Simulation summary

At the r²SCAN-D4//ωB97X-D3(BJ) level, the gas-phase dissociative ionization e⁻ + (SiMe2OMe)2O → CH3Si(O)(CH3)OCH3 + SiMe2(OMe)⁺ + 2 e⁻ (parent molecule: 1,3-dimethoxytetramethyldisiloxane) (remark: not checked against measurements) shows a thermochemical threshold at 0 K of 11.80 eV.